When a Si atom (in Cl2Si; bonded to 2 Cl, and to O of the surface) of the adsorbed product of the step O-Si(nPr)Cl2* + H → O-SiCl2* + C3H8 (earlier: Si(nPr)Cl3 binds at O-H and loses Cl as HCl) on hydroxylated α-cristobalite SiO$_2$(101) (single silanols, 4.9 OH/nm²) (areal coverage of 0.61 per square nanometer) is calculated with HSE06 ΔSCF on r2SCAN+rVV10 geometries (remark: its lab check passed, but had no case like this; the product may have lower forms), the core-level Si 2p3/2 binding energy (from the vacuum level of the adsorbate-free surface, calibrated to one measured line) is 108.99 eV and the core-level Si 2p3/2 binding-energy shift (relative to the substrate's own line) is 0.30 eV.
When a surface Si atom (bonded to 2 Si, and to F and N of the adsorbate; 0.5 Å above the adsorbate-free surface's top heavy atom) beside reacted NF3 (split into F2N (on Si) and F (on Si)) on H-terminated Si(111) (one H per top-layer Si atom) (areal coverage of 0.87 per square nanometer) is calculated with HSE06 ΔSCF on r2SCAN+rVV10 geometries (remark: other products may be lower), the core-level Si 2p3/2 binding energy (from the vacuum level of the adsorbate-free surface, calibrated to one measured line) is 105.84 eV and the core-level Si 2p3/2 binding-energy shift (relative to the substrate's own line) is 1.78 eV.
When a Si atom (bonded to F and 3 C) of intact adsorbed SiMe3F on OH-terminated amorphous Al$_2$O$_3$ (7.2 OH nm⁻²) (areal coverage of 0.90 per square nanometer) is calculated with PBEsol ΔSCF on r2SCAN+rVV10 geometries (remark: its lab check passed, but had no case like this; one small patch, and a learned potential made the glass; the surface is metastable, as it has a lower form), the core-level Si 2p3/2 binding energy (from the vacuum level of the adsorbate-free surface, calibrated to one measured line) is 107.20 eV.
When a surface Si atom (bonded to 2 Co and 2 Si, and to S of the adsorbate; level with the adsorbate-free surface's top heavy atom; one of 2 alike) beside adsorbed atomic S on clean CoSi$_2$(111) with the surface stacking sequence Si/Co/Si (areal coverage of 0.91 per square nanometer) is calculated with r2SCAN ΔSCF on r2SCAN+rVV10 geometries (remark: its lab check passed, but had no case like this; a bond of the surface opens), the core-level Si 2p3/2 binding energy (from the Fermi level, calibrated to one measured line) is 99.22 eV, the core-level Si 2p3/2 binding-energy shift (relative to the substrate's own line) is -0.17 eV, the initial-state part of the Si 2p3/2 shift (relative to the substrate's own line) is 0.09 eV and the final-state (screening) part of the Si 2p3/2 shift (relative to the substrate's own line) is -0.26 eV.